DFT results

TiTaC2 [R-3m]; r2SCAN; distance between the nearest titanium and carbon atoms: 2.19 angstrom; distance between the nearest tantalum and carbon atoms: 2.21 angstrom
Ag2BeCl4 [I-42m]; r2SCAN+rVV10; distance between the nearest beryllium and chlorine atoms: 2.03 angstrom; distance between the nearest silver and chlorine atoms: 2.70 angstrom
Nb2SnC MAX phase [P63/mmc]; r2SCAN; distance between the nearest niobium and carbon atoms: 2.20 angstrom; distance between the nearest niobium and tin atoms: 2.98 angstrom
tin monosulfide (SnS) [Cmc2_1]; r2SCAN+rVV10; distance between the nearest tin and sulfur atoms: 2.61 angstrom